First-principles data

1. InGaZnO$_{4}$ with an amorphous structure, O atom (bonded to 1 In and 2 Ga at 1.82 to 2.18 Å), defect-free, quenched sample 6: LAK on r²SCAN geometries (remark: such values missed their lab check; a learned potential made the glass) quadrupole coupling C_Q of ¹⁷O 4.64 MHz